Si0.5Ge0.5(100)-(2×1), with one F on each dimer atom, etch step F2(g) → F (on a further Si) + F (on the site's neighbour Ge and a further Ge), with the surface's Ge-Ge parted (the first reaction of F2 near the Si-Ge back bond of (*Ge)2(*GeF)SiF), at a site with one Si that starts bonded to F at 1.59, Ge at 2.38, Ge at 2.39 and Ge at 2.46 Å, 1.22 nm² cell | transition-state theory on HSE06-D3(BJ)//r²SCAN+rVV10 (remark: r2SCAN+rVV10 missed its lab check on barriers; another bond may react more easily; one random arrangement of the alloy) | log10 of the reaction rate per free site in s⁻¹ from the gas phase at 1 Torr and 25 °C -0.1 | log10 of the reaction rate per free site in s⁻¹ from the gas phase at 1 Torr and 250 °C 1.2 | log10 of the reaction rate per free site in s⁻¹ from the gas phase at 1 Torr and 600 °C 2.0
α-cristobalite SiO₂(101) at a hydroxyl coverage of 4.9 nm⁻² (one OH per silanol Si), reaction O-AlMe(OiPr)* + H2 → O-AlH(OiPr)* + CH4 (co-reactant's ligand exchange; following O-H* + AlMe2(OiPr) → O-AlMe(OiPr)* + CH4; the grafted Al is bonded to one O and one OH of the surface), 1.63 nm² surface cell | transition-state theory on HSE06-D3(BJ)//r²SCAN+rVV10 (remark: r2SCAN+rVV10 missed its lab check on barriers) | log10 of the reaction rate per free site (s⁻¹) from the gas phase at 1 Torr and 100 °C -22.5 | log10 of the reaction rate per free site (s⁻¹) from the gas phase at 1 Torr and 200 °C -17.0 | log10 of the reaction rate per free site (s⁻¹) from the gas phase at 1 Torr and 300 °C -13.5 | log10 of the reaction rate per free site (s⁻¹) from the gas phase at 1 Torr and 400 °C -11.0